At the r2SCAN level, the 119Sn Mössbauer spectrum of BaSrZrSnO6 (space group F-43m) shows a δ(Sn) relative to CaSnO3 or SnO2 of 0.02 mm/s and an electric quadrupole splitting at the tin nucleus of 0.00 mm/s.
At the r2SCAN level, the 119Sn Mössbauer spectrum of Rh5In4Sn (space group P4/mmm) shows a δ(Sn) relative to CaSnO3 or SnO2 of 1.41 mm/s, an electric quadrupole splitting at the tin nucleus of 0.52 mm/s, a main component Vzz of the EFG tensor at Sn of -6.31 ×10²¹ V/m² and a η of the EFG at Sn of 0.00.